trigonal WAlN₂ in P3m1
functional: AM05
volume: 11 Å³/atom

monoclinic MnFeGaAs in P2₁, +1.5% (010) biaxial strain
functional: DFT (r2SCAN)
density of states within about 0.2 eV of the Fermi level: 0.525 states/eV per atom
spin polarisation near the Fermi level: -14.12 %
largest spin moment on one atom: 2.618 μB